Computed values

Compound & Symmetry & System & Method & Remark & Result \\
\hline
amorphous In$_{2}$O$_{3}$ & - & O atom (bonded to 4 In at 2.12 to 2.48 Å), defect-free, quenched sample 1 & r2SCAN meta-GGA & such values missed their lab check; a learned potential made the glass & nuclear quadrupole coupling constant C_Q of ¹⁷O 2.71 MHz; asymmetry η$_{Q}$ of the quadrupole coupling tensor 0.67 \\
amorphous Al$_{2}$O$_{3}$ film surface with an areal OH density of 7.2/nm² & - & reaction O-H* + WCl5 → O-WCl4* + HCl at a full inhibitor layer of acetic acid (bound by AcOH + OH* → C2H3O2* + H2O; 5.4 per nm²), less one molecule per cell,, 1.11 nm² cell, gas at 10 Pa & transition-state theory on rev-vdW-DF2//r²SCAN+rVV10 & not checked against measurements; from a constrained structure, not a true saddle; one patch of a glass that a learned potential made; the reference layer relaxed to a lower form; the slab has a lower form; with estimated vibrations & Arrhenius E$_{a}$ of the reaction from the adsorbed state at 400 °C 3.06 eV; log10 of the rate constant from the adsorbed state in s⁻¹ at 400 °C -9.0; log10 γ (γ = reaction probability per collision) at 400 °C -17.8 \\
α-cristobalite SiO$_{2}$(101) with 4.9 single Si-OH groups per nm² & - & reaction O-SiMe3* + N2O → O-SiMe2(OMe)* + N2 (oxidant's insertion; following O-H* + SiMe3(NMe2) → O-SiMe3* + HNMe2; the grafted Si is bonded to one O of the surface), 1.63 nm² cell & r²SCAN+rVV10 & - & ZPE contribution to the surface reaction barrier E$_{a}$, referenced to the adsorbed reactant -0.07 eV; ΔE$_{ZPE}$ of the TS with respect to the separated reactants -0.04 eV; zero-point correction to E$_{ads}$ before reaction 0.03 eV; zero-point energy correction to the reaction energy from the separated reactants to the separated products 0.01 eV \\
gaseous BiH & - & name: bismuth monohydride & PBE0-D3(BJ)//ωB97X-D3(BJ) & not checked against measurements & vertical IE 8.13 eV; vertical electron affinity EA_v 1.22 eV; adiabatic electron affinity 1.24 eV; vertical detachment energy of the anion 1.23 eV \\
interstitial Co atom in fluorinated silicate glass (SiOF) containing 7% F & - & charge +2, Fermi level at mid-gap, mean over cells' lowest sites & r2SCAN meta-GGA & not checked against measurements; the glass is a bond-switching model & E$_{sol}$ (ref. bulk Co) 4.11 eV; solution energy referenced to the isolated Co atom -0.51 eV \\
Ta & Im-3m, No. 229 & isolated 1.17 nm thick (110) slab, 5 atomic layers, with 6.5 Cl atoms/nm² adsorbed in an ordered layer on the top face, 300 K, current along [1-1-1], by projection on atomic spheres & r2SCAN meta-GGA & - & relative contribution of adsorbed chlorine to the ballistic conductance 0.9 %; layer-resolved ballistic conductance fraction (layer 1 from the top) 18.4 %; layer-resolved ballistic conductance fraction (layer 2 from the top) 17.2 %; layer-resolved ballistic conductance fraction (layer 3 from the top) 21.3 %; layer-resolved ballistic conductance fraction (layer 4 from the top) 18.7 %; layer-resolved ballistic conductance fraction (layer 5 from the top) 23.5 % \\
amorphous InGaZnO$_{4}$ & - & 12 non-hydroxyl O atoms (those within 4 Å of the defect) at interstitial H (charge -1; as a hydroxyl; nearest metals Zn at 2.3 Å, Ga at 2.3 Å, Ga at 2.5 Å, Ga at 2.6 Å and Zn at 2.9 Å) & r2SCAN meta-GGA & not checked against measurements; a learned potential made the glass; it may ionize in a larger cell; metals trap two of the electrons, and in HSE06 such forms are almost never as stable as charge +1; without the cell's charged background, about 0.2 eV higher per unit of positive charge & average O 1s XPS binding-energy shift (initial-state approximation, referenced to the same atoms without the defect) -0.06 eV \\
β-Si$_{3}$N$_{4}$(0001) covered with NH$_{2}$ (6.0 nm⁻²) and NH (6.0 nm⁻²) & - & band of the scissor of NH2 bonded to Si (2 modes per cell) at the reacting site before the step N-H* + SiMe3Cl → N-SiMe2Cl* + CH4, 1.5 nm² cell & HSE06-D3(BJ) & not checked against measurements & I$_{IR}$ per cell (E ⊥ surface) 61 km/mol \\
gaseous TiF3(NH3) & - & name: amminetrifluorotitanium & CCSD(T)//ωB97X-D3(BJ) & not checked against measurements; a large triples correction & vertical IE 7.86 eV \\
gas-phase dissociative ionization e⁻ + AlMe2(dmae) → AlMe(dmae) + CH3⁺ + 2 e⁻ & - & dmae: 2-dimethylaminoethoxo & ωB97M-V//ωB97X-D3(BJ) & not checked against measurements & 0 K thermochemical limit for the reaction 13.58 eV \\
the gas-phase reaction MoO(OMe)4 → MoO(OMe)3 + OMe & - & - & a collision-limit estimate on ωB97M-V//PBE0-D3(BJ) & not checked against measurements; unsure, as CCSD(T) disagrees & log10(k∞,max/s⁻¹) at 200 °C -7.7; log10(k∞,max/s⁻¹) at 300 °C -2.9; log10(k∞,max/s⁻¹) at 400 °C 0.5 \\
single gas-phase pair of neutral H and Al atoms & - & lowest electronic state found, spin-unrestricted & scalar-relativistic r²SCAN & - & difference between the numbers of majority- and minority-spin electrons at 0.25 Å 2; difference between the numbers of majority- and minority-spin electrons at 0.3 Å 2; difference between the numbers of majority- and minority-spin electrons at 0.35 Å 2; difference between the numbers of majority- and minority-spin electrons at 0.4 Å 2; difference between the numbers of majority- and minority-spin electrons at 0.45 Å 2; difference between the numbers of majority- and minority-spin electrons at 0.5 Å 2 \\
aqueous conversion of [Ni(C6H8N3O2)(H2O)3]⁺ (octahedral, triplet, ligand bound by 1 amine N, 1 carboxyl O and 1 ring N, protonated at ring N) to [Ni(C6H8N3O2)(H2O)4]⁺ (octahedral, triplet, ligand bound by 1 amine N and 1 ring N, protonated at ring N) & - & balanced by liquid water; ligand, in any protonation state: L-histidinate & PBE0-D3(BJ)/SMD//B3LYP-D4 with no outer waters & not checked against measurements & standard free energy change ΔG° at 25 °C 18.9 kJ/mol \\
O_i defect in amorphous In-Zn oxide, cation ratio In:Zn = 1:2 & - & at a site where it rests at charge 0 as a peroxide ion, with O bonded to Zn at 1.94 Å, In at 2.29 Å, In at 2.55 Å, and O bonded to Zn at 1.99 Å, In at 2.18 Å, Fermi level at the conduction band minimum, against ½O2 & HISS & a learned potential made the glass; not checked against measurements, and a related check on crystals missed; one site in one model & energy of formation for charge state 0 1.04 eV; energy of formation for charge state -2 -2.23 eV \\
a-InGaZnO (In:Ga:Zn = 3:1:1) & - & O atom (neighbours Ga at 1.88 Å (which has 5 O), Ga at 2.06 Å (5 O), Zn at 2.16 Å (5 O), In at 2.16 Å (5 O); 3.84 Å from the defect) at interstitial H (charge -1; as H on metal; nearest metals In at 1.8 Å, In at 2.2 Å, Ga at 2.9 Å, In at 3.0 Å and Zn at 3.7 Å) & LAK ΔSCF on r²SCAN geometries & not checked against measurements; a learned potential made the glass; usually not the lowest form at this charge; includes a lasting rearrangement of the glass; without the cell's charged background, about 0.2 eV higher per unit of positive charge & ΔBE(O 1s) relative to the O mean in the defect-free film -0.04 eV \\
K & Im-3m, No. 229 & - & r²SCAN + Boltzmann transport with electron-phonon scattering & - & resistivity due to electron-phonon scattering at 295 K 3.38 uOhm cm; λ$_{mfp}$ at 295 K, from ρλ/ρ$_{e}$-ph 67.8 nm \\
the reaction Ni(PF3)4(g) + AlH3(N(CH3)3)(g) → NiAl(s) + N(CH3)3(g) + 4 PF3(g) + 3/2 H2(g) & - & - & ωB97M-V with measured sublimation enthalpies and rev-vdW-DF2's formation energy of the solid & this method missed its lab check & enthalpy of reaction at 298 K -0.13 eV \\
bimolecular gas-phase exchange RhCl(CO)$_{2}$ + SiH(CH$_{3}$)$_{3}$ → RhH(CO)$_{2}$ + SiCl(CH$_{3}$)$_{3}$ & - & - & PBE0-D3(BJ)//ωB97X-D3(BJ) & not checked against measurements & heat of reaction ΔH at 298 K -28.9 kJ/mol \\
the reaction cyclo[CH2CH2CH2CH2CH2CH2]* → cyclo[CH2CH2CH2CH2CH2CH]* + H* on Al-terminated γ-TiAl(110) & - & - & harmonic transition-state theory on r²SCAN+rVV10//rev-vdW-DF2 & the same calculation in rev-vdW-DF2 missed its lab check on barriers; a lower minimum than the products' lies just after the saddle; the slab's lower magnetic state isn't used & log10 of the backward rate constant in site⁻¹ s⁻¹ at 300 °C and unit coverages 2.2 \\
reconstructed clean β-Ga$_{2}$O$_{3}$(010) surface after replacement of 5.1 O atoms per nm² with 2 Cl each & - & 1.37 nm² cell & r²SCAN+rVV10 & a rebuilt layer, which a real surface needn't reach & shift of the vacuum level from the unmodified surface, relative to the potential deep in the slab 0.22 eV \\
reaction Ru(Cp)* + O* → Ru* + cyclo[CH(O)CHCHCHCH]* on Ru(10-15) & - & - & optB88-vdW//rev-vdW-DF2 & this method puts whole depositions too far uphill & energy of reaction with all species adsorbed separately 1.71 eV \\
(110) ZnF$_{2}$ surface & - & top Zn atom (originally bonded to 5 F) carrying 2 OCH3 (the surface has 2 F fewer), 1.65 nm² cell & r²SCAN+rVV10 & - & Bader charge on Zn 1.45 e; sum of the Bader charges of the ligands -1.23 e; Zn atom outward displacement 0.04 Å; minimum Zn-surface bond length 1.97 Å; number of remaining Zn–surface bonds 3 \\
a-InGaZnO (In:Ga:Zn = 1:3:2) & - & O atom (bonded to 2 Ga and 1 Zn; to 3 Ga and 1 Zn without the defect; 3.03 Å from the defect) at an O vacancy holding one H (charge -1; as H on metal; the missing O was bonded to 2 In, 1 Ga and 1 Zn; nearest metals In at 2.0 Å, In at 2.2 Å, Ga at 2.2 Å, Zn at 2.3 Å and Ga at 3.5 Å) & r2SCAN meta-GGA & not checked against measurements; a learned potential made the glass; metals trap two of the electrons, and in HSE06 such forms are almost never as stable as charge +1; without the cell's charged background, about 0.2 eV higher per unit of positive charge; with the core hole its sign may differ & initial-state contribution to the O 1s binding energy shift from the average over O atoms in the defect-free film 0.11 eV; change in the atom's initial-state O 1s binding energy on introducing the defect -0.01 eV \\
gas-phase reaction Si(NHMe)(OMe)3 → SiH(OMe)3 + HN=CH2 & - & - & transition-state theory on r²SCAN-D4//PBE0-D3(BJ) & not checked against measurements & log10 of the HPL rate constant k∞ in s⁻¹ at 200 °C -22.7; log10 of the HPL rate constant k∞ in s⁻¹ at 300 °C -16.6; log10 of the HPL rate constant k∞ in s⁻¹ at 400 °C -12.2 \\